Compound	Space group	Case	Functional	Remark	Result
amorphous indium gallium zinc oxide (In:Ga:Zn = 2:1:1 in atomic ratio) with interstitial hydrogen	-	171-atom sample no. 7	HSE06	a learned potential made the glass; the activation energy is too high, to judge by measurements	long-range migration barrier from the deepest site (charge +1) 1.25 eV
amorphous indium gallium zinc oxide with an atomic ratio of In:Ga:Zn = 3:1:2	-	12 O atoms (those within 4 Å of the defect) at interstitial H (charge -1; as H on metal; nearest metals Ga at 1.6 Å, In at 2.2 Å, Zn at 3.2 Å, Zn at 3.3 Å and Zn at 3.3 Å)	r2SCAN	not checked against measurements; a learned potential made the glass; usually not the lowest form at this charge; without the cell's charged background, about 0.2 eV higher per unit of positive charge	mean initial-state O 1s binding-energy shift (relative to the same atoms without the defect) 0.00 eV
NiAl	Pm-3m	O migration by the interstitial mechanism	r2SCAN	not checked against measurements	migration barrier for diffusion in three dimensions (without zero-point energy) 0.06 eV; migration barrier for diffusion in three dimensions (with zero-point energy) 0.04 eV
HBr/wz-ZnO(101̄0) adsorption system (0.7 molecules nm⁻², initially bare surface)	-	1.34 nm² cell	r2SCAN+rVV10	-	mean Bader charge (added H bonded to 1 O) 0.59 e; mean H-O bond length (added H bonded to 1 O) 0.966 Å
wurtzite Al0.75Sc0.25N with Ge on 18.8% of the cation sites and compensating vacancies on 6.25% of the cation sites	-	stress-free, one quasi-random Al24Sc12Ge9N48 cell	r2SCAN+rVV10	not checked against measurements	lattice constant a 3.253 Å; lattice constant c 4.968 Å
α-quartz SiO₂	P3₂21	arsenic incorporated on the silicon sublattice next to arsenic incorporated on the silicon sublattice (As_Si–As_Si), charge +1, spin 1/2, about C1 symmetry, nucleus: As with 4 O at 1.68 Å, part of the defect, 3.15 Å from the atom with the most spin	PBEsol on HSE06 geometries	this charge is never the stable one	quadrupole coupling eQVzz/h of ⁷⁵As -28.7 MHz; net spin on the atom (in its Voronoi cell) 0.007 electrons
Ni-substituted Cu(111) with 25% Ni in the first atomic layer	-	-	r2SCAN+rVV10	the added element's arrangement is assumed	work function 5.00 eV
CH₃CHO adsorption on Ni-terminated δ-Ni₂Si(100), axes ordered b < a < c	-	-	rev-vdW-DF2	this method missed its lab check	adsorption energy (negative if bound) -0.94 eV; formation energy (against CH4(g), H2O(g) and H2(g)) 1.60 eV